Calculated properties

formula  symmetry  theory  energy of antiparallel relative to parallel spins with identical cell and atomic positions [meV per magnetic atom]  Δ(E_↑↓ − E_↑↑) per 1% increase in cell volume [meV per magnetic atom]  ferromagnetic moment size normalised to that in the antiparallel configuration  (V_↑↑ − V_↑↓)/V_↑↓ [%]
FeCo3Ni3  P63/m  r2SCAN  98.9  -0.95  1.04  -0.66